Calculated properties

| formula | case | functional | remark | result |
|---|---|---|---|---|
| clean monoclinic HfO$_2$(001) surface | Ru atom (bonded to 4 O, and to O of the surface) of intact adsorbed RuO4, coverage 0.95 per nm² | r2SCAN ΔSCF on r2SCAN+rVV10 geometries | not checked against measurements; the surface is metastable, as it has a lower form; a bond of the surface opens; less sure, as electrons probably drifted into a level that the hole pulls down; less sure for a transition metal in a compound | Ru 3d5/2 core-level shift with respect to Ru bound to 4 O atoms in gaseous RuO$_4$ -4.31 eV; final-state contribution to the Ru 3d5/2 core-level shift relative to Ru bonded to 4 O in gas-phase RuO$_4$ -2.37 eV |
| pristine Cu(111) | Ru atom (bonded to 5 C, and to 2 Cu of the surface) of intact adsorbed tricarbonyl(1,3-cyclohexadiene)ruthenium, coverage 1.14 per nm² | r2SCAN ΔSCF on r2SCAN+rVV10 geometries | not checked against measurements; partly dissociated, with a bond stretched by over 18%; at best metastable, as a reacted form is lower; less sure for a transition metal in a compound | core-level Ru 3d5/2 binding-energy shift (relative to Ru bonded to 7 C in gaseous Ru(chd)(CO)3, after adding the adsorbate-free surface's work function) -2.23 eV; initial-state part of the Ru 3d5/2 shift (relative to Ru bonded to 7 C in gaseous Ru(chd)(CO)3, after adding the adsorbate-free surface's work function) 0.22 eV; final-state (screening) part of the Ru 3d5/2 shift (relative to Ru bonded to 7 C in gaseous Ru(chd)(CO)3, after adding the adsorbate-free surface's work function) -2.45 eV |
| chlorinated rutile TiO2(110), with 2.6 terminal Cl and 2.6 bridging Cl per nm² | Ru atom (bonded to 4 O) of intact adsorbed RuO4, coverage 0.87 per nm² | r2SCAN ΔSCF on r2SCAN+rVV10 geometries | not checked against measurements; less sure, as electrons probably drifted into a level that the hole pulls down; less sure for a transition metal in a compound | Ru 3d5/2 core-level shift with respect to Ru bound to 4 O atoms in gaseous RuO$_4$ -2.16 eV; final-state contribution to the Ru 3d5/2 core-level shift relative to Ru bonded to 4 O in gas-phase RuO$_4$ -3.28 eV |